Computed values

BaSiO3 in P212121, Ba migration by the vacancy mechanism, charge: 2, path: the easiest; HSE06 on a learned potential's paths; migration barrier 0.75 eV
wurtzite aluminium nitride in P63mc, #186, diffusion of interstitial Ti, 2+ charge state, unpaired electrons: 2; r²SCAN (remark: r2SCAN's barrier changed by +0.32 eV from the smaller supercell to the larger, so it may not be converged in the cell's size; The lowest form's or the saddle's largest moves, in the smaller cell and then in HSE06, add up to over 0.8 Å, so HSE06's value is less sure); migration barrier (within the (0 0 1) plane) 2.31 eV; upper bound on the migration barrier (in all three dimensions) 2.58 eV
hexagonal boron nitride in P63/mmc, #194, diffusion of interstitial W, 2+ charge state, unpaired electrons: 2; HSE; migration barrier (within the (0 0 1) plane) 1.94 eV
ordered zinc-blende InGaAs2, diffusion of interstitial Mo, 2+ charge state, unpaired electrons: 2; r²SCAN (remark: The search reached its limit of time before it had tried every likely hop, so a lower path is likelier than usual; If the spin changes on the way, to 4 unpaired electrons, the barrier in r2SCAN could be as low as 0.62 eV; If the spin changes on the way, to 4 unpaired electrons, the barrier in HSE06 could be as low as 0.62 eV); migration barrier (within the (0 0 1) plane) 0.85 eV
rutile tin(IV) oxide in P42/mnm, #136, diffusion of interstitial W, 3+ charge state, unpaired electrons: 1; r²SCAN (remark: r2SCAN's barrier changed by +0.36 eV from the smaller supercell to the larger, so it may not be converged in the cell's size; In r2SCAN, at the lowest form, a mostly filled level lies 0.40 eV above the host's conduction edge, so with that method's gap the defect may not hold this charge there); migration barrier (within the (0 0 1) plane) 1.50 eV
ZnS, He migration by the interstitial mechanism, zinc-blende, charge 0; HSE (remark: this method missed its lab check); migration barrier (in all three dimensions) 0.69 eV
bixbyite scandium sesquioxide in Ia-3, #206, diffusion of interstitial Pd, neutral charge state; r²SCAN; migration barrier (in all three dimensions) 0.80 eV
1T''-vanadium(IV) telluride, Te vacancy migration, path: the easiest; r2SCAN+rVV10 on a learned potential's paths; migration barrier 0.77 eV
anatase titanium(IV) oxide in I41/amd, #141, diffusion of Ti-site Sc via Ti vacancies, 5- charge state; r²SCAN (remark: The guest and the vacancy have formal charges of one sign, so they may repel, and be kept together only by the definition); migration barrier (within the (1 0 -1) plane) 2.34 eV; top of the highest hop in which the guest moves 2.34 eV; upper bound on the migration barrier (in all three dimensions) 2.44 eV
rutile nickelous fluoride, F vacancy migration, ion charge: -1, path: the easiest; HSE06 on a learned potential's paths; migration barrier 0.81 eV
zinc-blende ZnSe in F-43m, #216, diffusion of Zn-site In via Zn vacancies, 1- charge state; r²SCAN; migration barrier (in all three dimensions) 1.37 eV; top of the highest hop in which the guest moves 1.08 eV
BAs, S migration by the vacancy mechanism, zinc-blende, on As's site, paired with a vacancy of As, charge 0; HSE (remark: In r2SCAN the search met a form with two or more host atoms on other elements' sites, 4.0 eV under the path's top; The program warned of excitonic_instability at the lowest form or on the highest hop, so an electronic state may not be the lowest; At the highest saddle the closed shell isn't the lowest electronic state; this method missed its lab check); migration barrier (in all three dimensions) 6.48 eV
rhombohedral lanthanum aluminium oxide, diffusion of interstitial Li, 1+ charge state; r²SCAN (remark: this method missed its lab check); migration barrier (in all three dimensions) 0.66 eV
cuprite red copper oxide, diffusion of interstitial N, 1+ charge state, unpaired electrons: 2; RPA+ on r2SCAN's orbitals (remark: r2SCAN's gap at that k-point is only 0.22 eV in one structure, and the RPA is unsure at small gaps; The program warned of lost_moment; this method missed its lab check); migration barrier (in all three dimensions) 0.91 eV
orthorhombic yttrium(III) fluoride in Pnma, #62, diffusion of interstitial Zn, 2+ charge state; HSE; migration barrier (along [0 1 0]) 1.43 eV
4H-carborundum in P63mc, #186, diffusion of Si-site S via Si vacancies, 1+ charge state, unpaired electrons: 1; HSE; migration barrier (within the (0 0 1) plane) 6.17 eV; top of the highest hop in which the guest moves 1.94 eV
calcium scandium oxide in Pnma, #62, Ca vacancy migration, ion charge: 2, path: the easiest; HSE06 on a learned potential's paths; migration barrier 0.75 eV
ZrSiO4 in I41/amd, S migration by the interstitial mechanism, zircon-type, charge -2; HSE (remark: In r2SCAN a form with the displaced host atom further from the guest, or the host further rearranged, lies up to 0.7 eV below the lowest compact form); migration barrier (along [0 0 1]) 0.36 eV
magnesium vanadium oxide (MgV2O5) in Cmcm, #63, Mg vacancy migration, ion charge: 2, path: the easiest; HSE06 on a learned potential's paths; migration barrier 0.96 eV
zinc-blende gallium monoarsenide in F-43m, #216, diffusion of interstitial Al, 1+ charge state; r²SCAN; migration barrier (in all three dimensions) 1.45 eV
wurtzite gallium mononitride, diffusion of interstitial As, 3+ charge state; r²SCAN (remark: this method missed its lab check); migration barrier (within the (0 0 1) plane) 0.97 eV
Sc3AsS2 in P-3m1, S migration by the interstitial mechanism, path: the easiest; r2SCAN on a learned potential's paths; migration barrier 0.68 eV
β-gallium sesquioxide, diffusion of O-site F via O vacancies, 1+ charge state; RPA+ on r2SCAN's orbitals (remark: this method missed its lab check); migration barrier (along [0 1 0]) 3.54 eV
magnesium tetraboride in Pnma, #62, diffusion of interstitial Mg, path: the easiest; HSE06 on a learned potential's paths; migration barrier 0.28 eV